Calculated properties

triclinic Pd₂Pt₁₃ in P-1 was studied in DFT (PBEsol), where its average volume per atom equals 15.0 A^3/atom. tetragonal Ga₂S₂Te in I4₁md (-1% biaxial strain in the (110) plane) was studied in EV93, where its calculated direct band gap equals 2.536 eV. As4S2TeSeCl4 in Cm was studied in HSE06+D3, where its volumetric mass density equals 3.742 g/cm³, its mean NN distance equals 2.396 angstrom, its lattice parameter along the a axis equals 26.12 angstrom, its unit-cell parameter b equals 3.613 angstrom, its unit cell dimension c equals 6.887 angstrom and its β (conventional cell) equals 103.4 deg. rhombohedral SbNiF₆ in R-3 (at 4.5 GPa) was studied in PBEsol+DMFT, where its largest screened d-shell local moment in the paramagnetic phase equals 1.900 μB and its maximum instantaneous local moment of a d shell equals 1.931 μB. orthorhombic Nb₂WReS₈ in Pmm2 (on the lattice of Nb2WReSe8) was studied in r2SCAN+rVV10 (remark: doubtful: two programs disagree under rVV10), where its net magnetic moment μ equals 0.12 μB per atom. Within SG4, tetragonal AuIn₃As₂Se₂ in P-4m2 is found to have an average volume per atom of 27.6 A^3/atom. tetragonal HfTiSi in P4/nmm was studied in MACE-MPA-0 (machine-learned potential), where its average volume per atom equals 17.8 A^3/atom. Within MS1, trigonal calcium astatide (CaAt₂) in P-3m1 (+3% biaxial strain in the (0001) plane) is found to have a CBM effective mass of 0.23 mₑ. orthorhombic Ag₂CuSnTe₄ in Aem2 was studied in DFT (PBEsol), where its calculated bandgap energy equals 0.00 eV. Within DFT (PBEsol), cubic PtCuGaCd in F-43m is found to have an average volume per atom of 15.1 A^3/atom. Within DFT (r2SCAN), Fe9Al2Ga in C2/c is found to have a net magnetic moment μ of 1.77 μB per atom. tetragonal AgYF₄ in P4/mmm (on the lattice of AgSbF4) was studied in RS-DDH, where its calculated bandgap energy equals 6.59 eV. Ga6AlN3As4 in Imm2 (+2.25% shear strain between [010] and [001]) was studied in DFT (PBEsol), where its total energy per atom referenced to zero strain equals 1.638 meV/atom and its tangential stress equals 1.355 GPa. trigonal KSc₂Br₆ in P-31m was studied in optPBE-vdW, where its density of states within about 0.2 eV of the Fermi energy equals 1.179 states/eV per atom. PtPd3Ge4 in Pm was studied in DFT (r2SCAN), where its enthalpy of formation equals -0.45 eV atom⁻¹. hexagonal hafnium digermanide (HfGe₂) in P6/mmm was studied in vdW-DF3-opt2, where its enthalpy of formation equals 0.02 eV atom⁻¹.